Computed values

Hg₁₂Sb (space group Im-3)
functional: Meep, on r2SCAN
wire-grid extinction ratio (ER) at λ = 248 nm: 13.0 dB
TM transmittance of the wire-grid polarizer at 248 nm: 42 %

ThSiTe (space group I4/mmm), (001) facet
functional: r²SCAN
surface energy: 0.19 J/m²

Y3MgIn2 (space group P-3m1)
functional: r²SCAN
G: 34 GPa
Young's modulus of elasticity: 85 GPa

GdMgSn (space group I4/mmm), (112) facet
functional: r²SCAN
WF: 4.06 eV

CuHg₂BS₄ (space group I-4)
functional: HSE
formation energy from the elements: -0.33 eV atom⁻¹

layered LiCoO₂ (space group R-3m)
functional: r2SCAN+rVV10
calculated band gap: 1.90 eV

Zr₄BN (space group Imma)
functional: phonons alone in r2SCAN, at 300 K
electronic mean free path ℓ at T = 300 K calculated with r²SCAN: 9.1 nm

Ti6Sn2N (space group P-3m1)
functional: r²SCAN
width of the photon-energy range with indefinite permittivity: 0.00 eV
CIELAB chroma C*ab: 3
lightness in CIE L*a*b* colour space: 73.8
CIE a*: 1
b* color value (+ yellow, − blue): 3
minimum plasma energy over polarizations: 1.32 eV

Pd₆Ag₂P (space group Fm-3m)
functional: r²SCAN
volume: 16.0 Å3/atom

ilmenite-type ZnSnO₃ (space group R-3)
functional: r2SCANh
total (electronic + ionic) dielectric constant: 13.2

ZnTiN2 (space group Pna21)
functional: r2SCANh
electronic part of the relative permittivity (εel): 6.77
min ω_opt(Γ): 127 1/cm
highest phonon frequency at Γ with the non-analytical term correction: 842 1/cm

CaTi₃N₄ (space group R-3m)
functional: linear response in r2SCAN
electron-phonon coupling strength: 0.59

stannite Cu₂HgGeTe₄
functional: r2SCAN+rVV10
G: 22 GPa
Young's modulus of elasticity: 59 GPa

BiInO₂ (space group P6₃/mmc), (10-10) facet
functional: r2SCAN+rVV10
WF: 3.86 eV

AgCd₃Cl₈ (space group C2/m)
functional: r2SCAN+rVV10
maximum on-site magnetic moment: 0.38 μ_B
magnetization: 0.00 T
energy of the lowest non-ferromagnetic order relative to the ferromagnetic state: -9 meV per magnetic atom

Rb₅Sb₂P₂ (space group C2/m)
functional: r²SCAN
formation energy from the elements: -0.54 eV atom⁻¹

Y2GaAs (space group Cmcm), (101) surface
functional: r²SCAN
surface energy: 0.96 J/m²

Ti₃CAs (space group Cmcm)
functional: isotropic Eliashberg theory in r2SCAN
superconducting critical temperature Tc from the isotropic Eliashberg equations: 0.0 K

Ag₂CdSiTeSe₃ (space group Cm)
functional: r2SCANh
electronic part of the relative permittivity (εel): 7.02
min ω_opt(Γ): 30 1/cm
highest phonon frequency at Γ with the non-analytical term correction: 423 1/cm

Ti₂InN MAX phase, spin-orbit: if heavy
functional: anisotropic Eliashberg theory in r2SCAN
anisotropic Migdal–Eliashberg critical temperature Tc (r²SCAN, SOC-corrected where applicable): 1.9 K

LaIn₃S₆ (space group P2₁/m)
functional: r2SCAN+rVV10
net magnetization: 0.00 μB/atom

Cu₅Ag₂ (space group I4/mmm)
functional: r²SCAN
formation energy from the elements: 0.06 eV atom⁻¹

Cu₃TaTe₃S (space group R3m)
functional: r²SCAN
electronic part of the relative permittivity (εel): 8.18

SrCdBi₂ (space group I4/mmm), (107) facet
functional: r2SCAN+rVV10
surface energy: 0.68 J/m²